First-principles data

tantalum-doped R3m InGaZnO$_{4}$ with a dopant concentration of 1.4×10²¹ cm⁻³ (11.1% of the gallium sites), crystal with Ga and Zn in separate layers, periodic array of neutral dopants, at the undoped r2SCAN lattice, site symmetry m, no spin-orbit coupling by TASK on r2SCAN geometries (remark: not checked against measurements; another form is close in energy, and other methods may prefer it) → Fermi energy referenced to the CBM (RBA, dopant-free host, same electron density) 1.793 eV, rigid-band density of states at the Fermi level of the undoped host at the same electron concentration 3.1e+21 per eV per cm³
Si-doped Zn$_{2}$SnO$_{4}$ (P$_{4122}$), 6.25% Si_Zn, 1.5×10²¹ cm⁻³, periodic array of neutral dopants, site beside 4 O, at the undoped r2SCAN lattice, site symmetry 2, no spin-orbit coupling by LAK on r2SCAN geometries (remark: not checked against measurements; another form is close in energy, and other methods may prefer it) → Fermi level relative to the conduction band minimum of the undoped host at the same electron concentration with a jellium background 1.916 eV
anatase-phase TiO$_{2}$ (space group I41/amd) with 0.781% of the O atoms replaced by H (4.6×10²⁰ cm⁻³), periodic array of neutral dopants, at the undoped r2SCAN lattice, no spin-orbit coupling by DFT (r2SCAN) (remark: not checked against measurements) → Fermi level position above the CBM 0.203 eV
rhenium-doped R3m InGaZnO$_{4}$ with a dopant concentration of 1.4×10²¹ cm⁻³ (11.1% of the indium sites), crystal with Ga and Zn in separate layers, periodic array of neutral dopants, at the undoped r2SCAN lattice, no spin-orbit coupling by DFT (r2SCAN) (remark: not checked against measurements) → Fermi level relative to the conduction band minimum of the undoped host at the same electron concentration with a jellium background 1.344 eV
In2O3 (Ia-3) with Mo on 3.12% of the In sites (9.5×10²⁰ cm⁻³), periodic array of neutral dopants, site beside 6 O, at the undoped r2SCAN lattice, site symmetry -3, no spin-orbit coupling by DFT (r2SCAN) (remark: not checked against measurements; another form is close in energy, and other methods may prefer it; dopant states pin the Fermi level, so the carrier count is an estimate) → Fermi level position above the CBM 0.531 eV
cubic ZnS (F-43m) doped with I on 6.25% of the S sites (1.6×10²¹ cm⁻³), periodic array of neutral dopants, at the undoped r2SCAN lattice, no spin-orbit coupling by LAK on r2SCAN geometries (remark: not checked against measurements; the sampled k-points may miss some valleys) → Fermi level relative to the conduction band minimum of the undoped host at the same electron concentration with a jellium background 1.075 eV
Ta-doped Zn$_{2}$SnO$_{4}$ (P$_{4122}$), 12.5% Ta_Sn, 1.5×10²¹ cm⁻³, periodic array of neutral dopants, at the undoped r2SCAN lattice, no spin-orbit coupling by TASK on r2SCAN geometries (remark: not checked against measurements) → Fermi level relative to the conduction band minimum of the undoped host at the same electron concentration with a jellium background 1.301 eV
H-doped MgZnO$_{2}$ (Pmc2₁) with 1.56% of the O sites replaced by H (6.6×10²⁰ cm⁻³), ordered alloy, periodic array of neutral dopants, site beside 2 Mg and 2 Zn, at the undoped r2SCAN lattice, site symmetry m, no spin-orbit coupling by DFT (r2SCAN) (remark: not checked against measurements; another form is close in energy, and other methods may prefer it; the Fermi level is uncertain) → Fermi level position above the CBM 0.631 eV